| formula | case | method | remark | result |
|---|---|---|---|---|
| amorphous Al2SiO5 | reaction Si-O + H2O → Si-OH + H-O of one molecule with one Si-O bond, at one 1.61 Å bond picked for a low transition state, with the attacked Si bonded to 4 O, and the leaving O to 1 Si and 1 Al at an angle of 122° to the bond | r²SCAN+rVV10 | a learned potential made the glass; other bonds change too | zero-point shift in the energy of the molecular precursor state at the bond (free gas and empty glass as reference) 0.13 eV |
| interstitial O in amorphous In-Zn oxide (In:Zn = 1:3) | at a site where it rests at charge 0 as a peroxide ion, with O bonded to Zn at 2.07 Å, In at 2.28 Å, In at 2.41 Å, and O bonded to Zn at 2.05 Å, Zn at 2.10 Å, In at 2.22 Å | r²SCAN | a learned potential made the glass; not checked against measurements, and a related check on crystals missed; a single hole may be bound too weakly; one site in one model; includes a lasting rearrangement of the glass | effective electron–electron correlation energy U 0.05 eV |
| wurtzite gallium mononitride | vacancy–Sn complex (Va_N–Sn_Ga), net spin moment: 0 μB for charge +2, 1 μB for charge +1 | DD-r²SCAN | such values missed their lab check | E_rel (q = +2, from the q = +1 geometry) 0.77 eV; Huang–Rhys factor in charge state +2, starting from the geometry of charge state +1 29; energy of the effective phonon mode at charge +2, 1D configuration coordinate for the +2/+1 transition 23 meV; E_rel (q = +1, from the q = +2 geometry) 0.66 eV; Huang–Rhys factor in charge state +1, starting from the geometry of charge state +2 23; energy of the effective phonon mode at charge +1, 1D configuration coordinate for the +2/+1 transition 24 meV |
| interstitial H₂ in a-InGaZnO with In:Ga:Zn = 2:2:1 | - | DD-PBE0 | a learned potential made the glass; not checked against measurements | standard deviation of the lowest single-hop H₂ migration barrier over void-adjacent sites in charge state 0 0.26 eV; site-to-site standard deviation of the lowest barrier for splitting H₂ into one metal-bonded hydrogen and a hydroxyl group in a single hop (sites beside voids, charge 0) 0.30 eV |
| pair of neutral Al and Re atoms in vacuum | different orbitals for different spins, lowest state found | scalar-relativistic CCSD(T) | unlike r2SCAN's | twice the total spin projection (2S_z) at 0.9 Å 2 |
| amorphous Si2N2O with 1.7 NH2, 3.4 OH and 3.4 NH per nm² | reaction O-H* + PH3 → O-PH2* + H2, 1.18 nm² cell | HSE06-D3(BJ)//r²SCAN+rVV10 | not checked against measurements; its edge-sharing tetrahedra may be unusually reactive; one patch of a glass that a learned potential made; the slab has a lower form | reaction energy including product desorption, relative to the separated reactants 0.15 eV |
| fluorinated rutile SnO₂ (110) facet with 9.3 × 10¹⁴ F atoms/cm² | reaction Sn* + 4 F* + 2 SiCl4(g) → Sn vacancy + SnF2Cl2(g) + 2 SiFCl3(g) at a top Sn atom (originally bonded to 5 O and 1 F), 1.29 nm² supercell | RPBE//r²SCAN+rVV10 | r2SCAN+rVV10 missed its lab check on which materials etch; sensitive to the slab's thickness | total reaction energy per atom removed 1.00 eV |
| ion-pair production in the gas phase (e + SiF₂(NH₂) → SiF₂⁺ + NH₂⁻ + e) | - | r²SCAN-D4//ωB97X-D3(BJ) | not checked against measurements | thermochemical onset at 0 K 12.65 eV |